Calculated properties

According to DD-RSH-CAM, CaSc2O4 in Pnma, orthorhombic has a theoretical excess of the least direct gap over the band gap by DD-RSH-CAM of 0.00 eV.

According to DD-RSH-CAM with spin-orbit coupling, Sc2OSe2 in C2/m, monoclinic has a theoretical excess of the least direct gap over the band gap by DD-RSH-CAM of 0.58 eV.